First-principles data

RbBaTaS$_{4}$ (Pnma), (001) surface plane, terminated by Ba over 2 S, from the bulk band edges by HSE => electron affinity 1.96 eV
ZnPt$_{3}$O$_{6}$ (Cmmm), (021) surface plane, terminated by 2 O over O, from the bulk band edges by HSE => electron affinity 4.74 eV
BaTeO$_{4}$ (P2$_{1}$/c), (10-2) surface plane, terminated by BaO over O, from the bulk band edges by HSE => electron affinity 2.22 eV
normal spinel MnGa$_{2}$O$_{4}$, (110) surface plane, terminated by half a plane of Ga over O, from the bulk band edges by r2SCAN+U => electron affinity 3.77 eV
CoBr$_{2}$ (P-3m1), (10-10) surface plane, terminated by Br over Co, from the bulk band edges by HSE => electron affinity 4.26 eV
BaHfN$_{2}$ (P4/nmm), (001) surface plane, terminated by Ba over N, from the bulk band edges by r²SCAN => electron affinity 0.36 eV
body-centered cubic Ag$_{3}$PO$_{4}$, (211) surface plane, terminated by 2 O over Ag, from the bulk band edges by HSE => electron affinity 5.47 eV
VRhAs (Pnma), (210) surface, ending in As over V, from the bulk band edges by HSE => electron affinity 4.10 eV